An Ir substitutional on Ga (Ir_Ga) in wurtzite gallium mononitride (charge 0, spin 1, about Cs symmetry, nucleus: Ga with 4 N at 1.93 to 1.96 Å, 3.2 Å from the atom with the most spin) was studied in HSE06 hybrid DFT (remark: the isotropic part lacks core polarization), where its gallium-69 hyperfine parameter along the principal axis of weakest coupling equals -11.3 MHz, its intermediate-magnitude principal value of the ⁶⁹Ga hyperfine tensor equals -13.0 MHz and its principal value of A(⁶⁹Ga) with the greatest magnitude equals -13.2 MHz.